Calculated properties

DD-r2SCANH predicts that Sc2(CN2)3 (space group R-3c) has a calculated band gap of 5.5 eV.
GW (G0W0 from r2SCAN) gives phosphorus oxynitride (space group Ima2, #46) a calculated band gap of 8.2 eV.
r2SCAN gives cubic antiperovskite Na$_{3}$HSe a calculated band gap of 3.6 eV.
r2SCAN+rVV10 predicts that Ra$_{2}$Ba$_{4}$Er$_{3}$Pa$_{3}$O$_{18}$ (space group C2/m, #12) (remark: 4f levels left out) has a calculated band gap of 3.8 eV.
HSE06 gives CdAsP (space group Pna2$_{1}$, #33) a calculated band gap of 1.8 eV.
HSE06 predicts that ZnAl$_{2}$As$_{2}$S (space group Cmc2$_{1}$, #36) has a calculated band gap of 3.0 eV.
HSE06 gives Lu$_{2}$ZnS$_{4}$ (space group P3m1, #156) a calculated band gap of 2.0 eV. When Lu2ZnS4 (olivine type, Pnma) is measured, the band gap is 3.7 eV.
HSE06 gives Li$_{9}$O$_{4}$ (space group P$\bar{3}$1m, #162) a calculated band gap of 3.3 eV.
HSE06 gives Si7P8 (space group C2/m) a calculated band gap of 1.2 eV.
r2SCAN+rVV10 gives PdGeS (space group P2$_{1}$3, #198) a calculated band gap of 0.4 eV.
HSE06 gives GaAlSe$_{2}$Br$_{2}$ (space group Pm, #6) a calculated band gap of 3.5 eV.
PBEsol gives NaCaNi$_{2}$H$_{6}$ (space group Fm$\bar{3}$m, #225) a calculated band gap of 0.0 eV.
DD-r2SCANH with spin-orbit coupling predicts that TeSeO4 (space group Cc) has a calculated band gap of 4.8 eV.
DD-r2SCANH with spin-orbit coupling predicts that MgCd$_{2}$P$_{2}$ (space group P$\bar{3}$m1, #164) has a calculated band gap of 1.1 eV.
PBEsol gives Zr3Zn (space group Pm-3m) a calculated band gap of 0.0 eV.
HSE06 predicts that R-niobium pentoxide (space group C2/m, #12) has a calculated band gap of 3.7 eV. In experiments on Nb2O5 (phase not stated), the band gap is 3.4 eV (n-type).
GW (G0W0 from r2SCAN) predicts that Zr6TeS17 (space group Pm) (start: r²SCAN) has a calculated band gap of 0.9 eV.
DD-r2SCANH gives AlSiP (space group P3m1) a calculated band gap of 1.4 eV.
PBE0 predicts that SrAcGaTiO$_{6}$ (space group F$\bar{4}$3m, #216) has a calculated band gap of 5.6 eV.
r2SCANh gives Zn$_{3}$HfTi$_{2}$N$_{6}$ (space group P31m, #157) a calculated band gap of 2.4 eV.
HSE06 predicts that Sr$_{6}$AuAl$_{7}$O$_{16}$ (space group I$\bar{4}$2d, #122) has a calculated band gap of 3.5 eV.
r2SCAN+rVV10 gives HgCd$_{3}$As$_{2}$Br$_{2}$ (space group Pmma, #51) a calculated band gap of 1.4 eV.
HSE06 gives TmTh$_{2}$Pt$_{2}$AgSn$_{3}$ (space group Amm2, #38) (remark: 4f levels left out) a calculated band gap of 0.0 eV.
r2SCAN predicts that Cu$_{4}$CdZnSn$_{2}$S$_{8}$ (space group P$\bar{4}$2m, #111) has a calculated band gap of 0.3 eV.